[harmonic transition-state theory on RPBE//rev-vdW-DF2] formation of 2 NH2* from N2H4* on Ru(10-15) at a precoverage of 8.9 NH nm⁻², 1.35 nm² surface supercell (remark: the layer rearranges into a higher form than its reference, and a lower one may exist; any barrier to entering the layer is left out): log10 of the reaction probability per collision from the gas (300 °C, if the layer doesn't block it) = -12.5
[harmonic transition-state theory on r2SCAN+rVV10//rev-vdW-DF2] elementary step CH3OH* → CH3O* + H* on Ir(211) precovered with 1.6 cyclopentadienyl groups per nm², 1.82 nm² surface supercell (remark: the same calculation in rev-vdW-DF2 missed its lab check on clean surfaces' barriers; any barrier to entering the layer is left out): log10 of the reaction probability per collision from the gas (300 °C, if the layer doesn't block it) = 0.0